compound & space group & case & method & computed energy gap [eV] \\
\hline
Ti2GaGe3 & Amm2 & (010) surface, 10.9 Å film & HSE & 0.00 \\
Pd$_{2}$Ta & I4/mmm & - & HSE & 0.00 \\